Calculated properties

Crystal, Symmetry, Theory, Colour CIELAB (L*), Colour CIELAB (a*), Colour CIELAB (b*), Colour CIELAB (C*)
ScCoAl4, Pmma, r2SCAN meta-GGA, 79, 4, 2, 4
Co3ZnIn2, P4/mmm, r2SCAN meta-GGA, 76, -1, 4, 4
Ba3Pt8Zn, R3m, r2SCAN meta-GGA, 79, 0.00, 6, 6
YbZnGaAl2, I4mm, r2SCAN meta-GGA, 79, -2, -4, 5
LuCoGe2, Cmcm, r2SCAN meta-GGA, 68, 4, -3, 5
Ba2ScPt4Ga3, P-4m2, r2SCAN meta-GGA, 75, 0.00, 4, 4
Pt5Cu2Sn, Pbam, r2SCAN meta-GGA, 85, 0.00, 6, 7
Ca2PdCu4Ga3, P-4m2, r2SCAN meta-GGA, 86, 2, 8, 8